Crystal; Symmetry; System; Theory; Surface energy [J/m2]
BaAgIn2Sn; I4mm; (112) surface; DFT (r2SCAN); 0.58
InSnBi; #62; (103)-oriented surface; r2SCAN+rVV10; 0.47
Lu₈Y₇FeO₁₆(O₂)₈; #8; (120)-oriented surface; DFT (r2SCAN); 1.00
Ta₂V₃Ge; #194; (202̄1)-oriented surface; DFT (r2SCAN); 2.59
Ca₂Mg₁₂Pt₇; #174; (112̄0)-oriented surface; DFT (r2SCAN); 0.99
chalcopyrite MgSiSb₂; -; (100)-oriented surface; r2SCAN+rVV10; 0.73
Mn₅Pd₁₀In₄Sb; #166; (0001)-oriented surface; DFT (r2SCAN); 1.09
Sr₂InGe₃; #156; (011̄1)-oriented surface; DFT (r2SCAN); 0.57
AsN₉; #14; (111)-oriented surface; r2SCAN+rVV10; 0.20
V6Si5; Ibam; (170) surface; DFT-PBEsol; 2.61
BaTm₂Te₄; #62; (100)-oriented surface; r2SCAN+rVV10; 0.56
CaGa5; P6/mmm; (10-12) surface; DFT (LDA); 0.62